Simulation summary

According to GGA-PBEsol, CrTa3W4 (P4/mmm, no. 123) has a ΔE_f of 0.0 eV per atom.
At the rMS-RPBEl level, As3Ba4Sb (P1, no. 1) (remark: doubtful: it includes the strain energy of another functional's geometry) shows a ΔE_f of -1.0 eV per atom.
According to r2SCAN+SOC, AsCdSbSn (R3m, no. 160) (remark: doubtful: it includes the strain energy of another functional's geometry) has a ΔE_f of -0.1 eV per atom.
At the AM05 level, Hg6SSeTe4 (Cm, no. 8) shows a ΔE_f of -0.2 eV per atom.